Calculated properties

r2SCAN+rVV10 run on SiH3(NEt2) adsorbed on amorphous SiO2 with 4.1 OH per nm², intact molecule, surface coverage 0.69 nm^-2 (remark: one small patch, and a learned potential made the glass; the surface is metastable, as it has a lower form) finished: d_min(H···N) for O-H···N hydrogen bonds donated by the surface = 1.67 Å, largest-magnitude change in Si-N bond length on adsorption (signed) = 0.038 Å, largest-magnitude change in C-N bond length on adsorption (signed) = 0.024 Å
optB86b-vdW on r2SCAN geometries run on Mo2C [Pbcn, No. 60], point defect Co_C (remark: not checked against measurements) finished: E_sol(Co), μ_Co = E_bulk(Co), μC = E(diamond) = 3.85 eV
rev-vdW-DF2 run on the reaction AlBr* → Al* + Br* on Al/Sc-terminated Al3Sc(111) (remark: this method puts whole depositions too far uphill) finished: ΔE_rxn (species adsorbed separately) = -0.16 eV
optB88-vdW on rev-vdW-DF2 geometries run on bare anatase TiO2(101), ordered monolayer of the phosphonic acid C10H6F17O3P (R-PO(OH)2 → RPO3H* + H*, R = 1H,1H,2H,2H-perfluorodecyl, H* on a surface anion), 3.45 molecules per nm², 2 per cell (remark: this kind of calculation missed its lab check; such changes were mostly too negative) finished: surface-dipole contribution to the work function change on coating (vacuum-level step, no band bending) = 0.39 eV
DFT-HSE06 run on rhombohedral LaAlO3 [R-3c], Sb on La's site (remark: r2SCAN misplaces the host's 4f levels; the host's gap may be too narrow) finished: charge-state transition level (0/2+) referenced to the VBM = 1.46 eV, charge-state transition level (0/2+) under the CBM = 3.96 eV
transition-state theory on rev-vdW-DF2//r2SCAN+rVV10 run on a-HfO2 slab with 6.7 surface OH per nm², reaction O-H* + WF6 → O-WF5* + HF, lateral cell area 1.19 nm², under 10 Pa of gas (remark: this method missed its lab check on sticking probabilities; a higher saddle may lie on the way; a lower path may exist; includes a rearrangement of the surface; one patch of a glass that a learned potential made) finished: log10 of net reaction events per site per second at 150 °C, disregarding competing reactions = 1.9, log10 of net reaction events per site per second at 250 °C, disregarding competing reactions = 3.7, log10 of net reaction events per site per second at 350 °C, disregarding competing reactions = 4.1, log10 of net reaction events per site per second at 450 °C, disregarding competing reactions = 4.0
HISS + transition-state theory with r2SCAN prefactors run on O-vacancy defect in a-In-Ga-Zn-O of metal composition In:Ga:Zn = 1:1:2 (atomic), 162-atom cell, configuration 7 (remark: a learned potential made the glass; not checked against measurements; corrected for the glass's own relaxation) finished: log₁₀ D_eff (cm² s⁻¹) at 100 °C, accounting for trapping in charge state 0, with the Fermi level at the conduction-band minimum = -24.8, log₁₀ D_eff (cm² s⁻¹) at 200 °C, accounting for trapping in charge state 0, with the Fermi level at the conduction-band minimum = -19.6, log₁₀ D_eff (cm² s⁻¹) at 300 °C, accounting for trapping in charge state 0, with the Fermi level at the conduction-band minimum = -16.2, log₁₀ D_eff (cm² s⁻¹) at 400 °C, accounting for trapping in charge state 0, with the Fermi level at the conduction-band minimum = -13.8
r2SCAN+rVV10 run on 1T-HfS2 [P-3m1], Sn on Hf's site finished: minimum Sn–S interatomic distance in charge state 0 = 2.56 Å, off-center displacement of Sn (charge state 0) = 0.01 Å, minimum Sn–S interatomic distance in charge state -1 = 2.59 Å, off-center displacement of Sn (charge state -1) = 0.00 Å, minimum Sn–S interatomic distance in charge state -2 = 2.61 Å, off-center displacement of Sn (charge state -2) = 0.03 Å